formula & symmetry & system & functional & remark & result \\
\hline
WRu₁₂ (001) & Im-3, No. 204 & thickness t = 3.6 Å & r2SCAN meta-GGA & - & work function Φ 4.64 eV \\
Ba₂Pd₆SiP & R-3m, No. 166 & neutral phosphorus interstitial, 30-atom simulation cell & DFT (PBEsol) & - & N(E) within ~0.4 eV of E_F 0.359 states/eV per atom \\
Sc₂InS (11-20) & R3m, No. 160 & thickness t = 8.8 Å & r2SCAN meta-GGA & - & surface energy σ 1.13 J/m^2 \\
LaCrP2O8 & P-3 & - & WC & - & largest atomic spin magnetic moment 2.745 μ_B \\
MgNi₄P₂ (10-11) & R-3m, No. 166 & thickness t = 9.7 Å & HSE12 & - & theoretical band-gap energy 0.00 eV \\
Sr₂Ni₂As₂N & C2/m, No. 12 & - & PET-OMat-S (machine-learned potential) & - & ΔE_f -0.67 eV/atom \\
spinel Sc₂MnS₄ & - & neutral lithium interstitial defect, 28-atom simulation cell & r²SCAN+rVV10 & not the ground state; doubtful: the moment doesn't fit the electron count, so bands are partly filled on this k-mesh & total magnetic moment per cell 19.12 μ_B; largest atomic spin magnetic moment 4.310 μ_B \\
MnCoSi₂ & P4/mmm, No. 123 & - & DFT (PBEsol) & - & N(E) within ~0.4 eV of E_F 0.378 states/eV per atom \\
Mo₂SeS₃ & Pm, No. 6 & two-dimensional crystal, 2 monolayers & r²SCAN+rVV10 & doubtful & ionization energy 5.95 eV \\
Nb₄GaC₂P & P-6m2, No. 187 & neutral carbon vacancy, 32-atom supercell, referenced to the pure elements & r²SCAN+rVV10+SOC & doubtful: it includes the strain energy of another functional's geometry & ΔE_f 2.33 eV \\
MgPb₄S₂Se₃ (11-20) & R3m, No. 160 & thickness t = 4.2 Å & HSE06 hybrid DFT & doubtful: the cells may differ in a second way, such as a distortion that only some of them made, so their differences needn't come from the stated change & theoretical band-gap energy 2.69 eV \\
HfZrGe2 & Pmc21 & - & rev-vdW-DF2 & - & theoretical band-gap energy 0.00 eV \\
Fr₂LiAlF₆ & P-3m1, No. 164 & neutral argon interstitial defect, 30-atom simulation cell & DD-r²SCANH & - & theoretical largest E_g near the Fermi energy 11.54 eV; theoretical energy gap between occupied and unoccupied states 11.54 eV \\
NbSn₂Te₂S₂Se₂ & Cm, No. 8 & - & MACE-MPA-0 (machine-learned potential) & doubtful: it includes the strain energy of another functional's geometry & ΔH_mix relative to NbSn₂S₄Se₂ (C2/m) and NbSn₂Te₄Se₂ (C2/m) -5.869 meV per atom \\
stannite Cu2ZnGeS4 & I-42m & Fe substituting for Ge, 1 in 4 & HSE06 hybrid DFT & doubtful: it includes the strain energy of another functional's geometry & ΔE_sub 0.46 eV \\
Cs2TlAs & P21/m & - & HSE06 hybrid DFT & - & ΔE_f -0.35 eV/atom \\